DFT results

| formula | symmetry | system | functional | remark | result |
|---|---|---|---|---|---|
| ZrPtS4 | P2/m | +1% uniaxial strain along [001] | HSE06+D3 | - | calculated direct gap Eg,dir 1.885 eV; hole conductivity effective mass (directional harmonic mean) 0.587 m_e; total energy per atom referenced to zero strain 0.522 meV per atom; tension-positive uniaxial stress 0.875 GPa |
| Zr2HfS2Te4 | Cm, no. 8 | +2.4% biaxial strain in (001), no Poisson relaxation | HSE06+D3(BJ) | - | calculated direct gap Eg,dir 0.725 eV |
| SnZnPb2S4 | R-3m, no. 166 | lattice parameters set to Pb2CdSnS4 values | GW (G0W0 from r2SCAN) | - | calculated direct gap Eg,dir 0.641 eV |
| CH7Ga3O | P-1, no. 2 | ε_biax = -2.4% in the (010) plane | r2SCAN+D3(BJ) | - | calculated direct gap Eg,dir 3.048 eV |
| La2GeBr2 | P-3m1, no. 164 | - | evGW0@r2SCAN | - | calculated direct gap Eg,dir 0.889 eV |
| SnHfS4 | P2/m, no. 10 | - | HSE06 | - | calculated direct gap Eg,dir 1.628 eV |
| In2C3N6 | C2/m | - | HSE12s | - | calculated direct gap Eg,dir 2.741 eV |
| BAlN2 | Pca21 | -3% biaxial strain in the (001) plane | HSE06@PBE | - | calculated direct gap Eg,dir 6.445 eV |
| C4H10O | P1, no. 1 | - | HSE06+D3(BJ) | doubtful: the cell isn't fully relaxed | calculated direct gap Eg,dir 7.529 eV; hole conductivity effective mass (directional harmonic mean) 7.434 m_e |
| NaLaTi2O6 | P4/mmm | +2% biaxial strain in the (100) plane, other dimensions held | PBEsol | - | calculated direct gap Eg,dir 2.066 eV |
| Ag4HF3 | Pm-3m, no. 221 | - | evGW0@PBEsol | - | calculated direct gap Eg,dir 1.363 eV |
| PtAgKF6 | P312, no. 149 | - | r2SCAN | - | calculated direct gap Eg,dir 2.401 eV |